- SnPb₄STe₄ (space group R3̄m, #166): HSE06 hybrid DFT calculated E_g (direct) 0.800 eV